Ge<sub>3</sub>Se<sub>2</sub>O<sub>4</sub> (space group No. 1); PBEsol; volume per atom: 17.5 A^3/atom
Ni<sub>12</sub>Co<sub>5</sub>FeMn<sub>2</sub> (space group No. 6); HSE06 (remark: doubtful: the run may have ended in a false, metastable or unconverged electronic or spin state); N(E) within ~0.4 eV of E<sub>F</sub>: 0.273 states/eV per atom; near-E<sub>F</sub> spin polarization: -28.90 %
(001) RhSrAs surface (space group No. 198), d<sub>slab</sub> = 6.5 Å; HISS (remark: doubtful: it includes the strain energy of another functional's geometry); surface energy γ: 1.04 J m⁻²
Ba3Ti2InO9 (space group P-3m1), neutral Ti vacancy, 30-atom cell, from the pure elements; PBEsol; formation energy E<sub>f</sub>: 15.19 eV
ZrW2O8 (space group P-3m1), sheet, 2 layers; mBEEF; CBM depth below vacuum: 5.75 eV
Co<sub>2</sub>ZrP<sub>2</sub>, film with its surfaces parallel to the (100) planes, approximately 7 Å thick, indexed in the ordered unit cell, with Mn on the outermost Co sites; PBEsol; N(E) within ~0.2 eV of E<sub>F</sub>: 0.868 states/eV per atom; near-E<sub>F</sub> spin polarization: 13.72 %; maximum site-projected spin moment: 2.108 Bohr magnetons
La2PdAl6 (space group P-3m1), (10-10) surface, 21.0 Å film; HSE06; computed E<sub>gap</sub>: 0.00 eV
Pt<sub>4</sub>Rh (space group No. 166); HSE12s; N(E) within ~0.4 eV of E<sub>F</sub>: 1.087 states/eV per atom
Ir<sub>4</sub>Y<sub>2</sub>Ge<sub>3</sub>Si (space group No. 115), neutral iridium vacancy (site 1 of 3), 30-atom cell, μ<sub>i</sub> = μ<sub>i</sub>(pure element); r²SCAN; formation energy E<sub>f</sub>: 1.53 eV
PtPd8As2 (space group C2/m); HSE06 (remark: doubtful: it includes the strain energy of another functional's geometry); ΔE<sub>f</sub>: -0.37 eV atom⁻¹
Mg2TiRh4In (space group P4/mmm), neutral In vacancy, 32-atom cell; BLYP; N(E) within ~0.4 eV of E<sub>F</sub>: 0.411 states/eV per atom
Cu<sub>8</sub>Ni<sub>2</sub>RhRu (space group No. 139); PET-OMat-S (machine-learned potential); G<sub>VRH</sub>: 57.71 GPa; VRH Young's modulus: 155.5 GPa; ω<sub>max</sub>(Γ) of the simulation cell: 264.2 cm^-1; E<sub>mix</sub> (ref. RhNiCu<sub>4</sub> and RuNiCu<sub>4</sub>, both P4/mmm): 11.46 meV/atom; Hill-averaged Poisson ratio: 0.347; polycrystalline P-wave velocity: 5.091 km s⁻¹
PdPt<sub>3</sub>Se<sub>8</sub> (space group No. 166), atomically thin sheet, 2L; r2SCAN+D3(BJ); CBM depth below vacuum: 5.06 eV
Ta<sub>4</sub>Ti<sub>4</sub>C<sub>7</sub>N (space group No. 43), dopants far apart; HSE06; N(E) within ~0.4 eV of E<sub>F</sub>: 0.231 states/eV per atom
Ca<sub>3</sub>PBrCl<sub>2</sub> (space group No. 123); HSE06; volume per atom: 27.4 A^3/atom
CuAu<sub>2</sub>Ta, film with its surfaces parallel to the (110) planes, ~8 Å thick, outermost Au replaced by Li; HISS+SOC; computed E<sub>gap</sub>: 0.00 eV
(100) BaCaCdAsBi surface (space group No. 36), d<sub>slab</sub> = 4.6 Å; PBEsol; CBM depth below vacuum: 2.08 eV
Al<sub>8</sub>Ir<sub>2</sub>W (space group No. 71); PBEsol; bulk modulus: 159 GPa
Li<sub>2</sub>FrAs (space group No. 59); PBEsol; computed E<sub>gap</sub>: 0.39 eV
SnV<sub>3</sub>Ta<sub>2</sub> (space group No. 194); MACE-MPA-0 (machine-learned potential); bulk modulus: 183 GPa
IrNdSi<sub>3</sub> (space group No. 107); PBEsol; volume per atom: 17.2 A^3/atom
HfNbAg, (100) film, about 8 Å thick, with Au for the outermost Ag; PBEsol; N(E) within ~0.2 eV of E<sub>F</sub>: 0.824 states/eV per atom
CaGaBSnO<sub>6</sub> (space group No. 146); PBEsol (remark: doubtful: the cell and its end members may not have kept one structure); E<sub>mix</sub> (ref. CaB<sub>2</sub>SnO<sub>6</sub> and CaGa<sub>2</sub>SnO<sub>6</sub>, both R-3): 129.2 meV/atom
HfSe (space group I41md), I substituting for Se, 1 in 18; r²SCAN; substitution energy: 3.35 eV
Ga2Se2Te (space group I41md); HSE06; computed widest gap in the density of states around E<sub>F</sub>: 2.638 eV; computed gap between the highest occupied and lowest unoccupied levels: 2.638 eV
(100) Rb<sub>2</sub>N<sub>3</sub>I surface (space group No. 127), d<sub>slab</sub> = 9.3 Å; HISS; computed direct gap E<sub>g</sub>,dir: 5.308 eV
(11-20) NbTa<sub>2</sub>HfC<sub>4</sub> surface (space group No. 160), d<sub>slab</sub> = 4.8 Å; r²SCAN; workfunction: 3.88 eV
WMoSSe3 (space group P21/m), sheet, 2 layers; HSE06@PBE; computed direct gap E<sub>g</sub>,dir: 2.005 eV
Al<sub>2</sub>Zn<sub>3</sub>Ag<sub>3</sub> (space group No. 12); r²SCAN; volume per atom: 16.0 A^3/atom
GaMo<sub>4</sub>GeC<sub>2</sub> (space group No. 187); PBEsol; lowest optical phonon frequency at Γ (imaginary shown as negative): 78.79 cm^-1
ZrHfCN (space group No. 156); PBEsol; lowest optical phonon frequency at Γ (imaginary shown as negative): 102.0 cm^-1
Sn<sub>2</sub>S<sub>2</sub>TeSe (space group No. 26); r²SCAN (remark: doubtful: it includes the strain energy of another functional's geometry); E<sub>mix</sub> (ref. SnSSe and SnSTe, both Pmc21): 10.99 meV/atom